Calculated properties

Calculations on Si-N bond breaking in silicon nitride (modeled by the cluster Si(NHSiH3)(OH)2-NHSiH3) by an aqueous etchant of HF plus HCl (3 further explicit waters, etchant at 1 mol/L, its parts already together, associative path) with ωB97M-V/SMD//B3LYP-D4 (remark: this method missed its lab check; ωB97M-V's Si-N barriers are far below those from measured etch rates) yield an effective activation Gibbs energy at 25 °C (maximum rise above the lowest preceding minimum, reactants included) of 22.8 kJ/mol and a log10(k_Eyring/s⁻¹) per bond at 25 °C with 1 mol/L pre-associated etchant of 8.8.
Calculations on the aqueous hydrolysis of the silicon model compound SiH2(SiH3)-SiH3 at the Si-Si bond (2 further explicit waters, in pure water, direct path with no adduct) with LC-ωPBE-D3(BJ)/SMD//B3LYP-D4 (remark: this method missed its lab check) yield an effective activation Gibbs energy at 25 °C (maximum rise above the lowest preceding minimum, reactants included) of 163.8 kJ/mol and a log10(k_Eyring/s⁻¹) per bond at 25 °C in pure water of -15.9.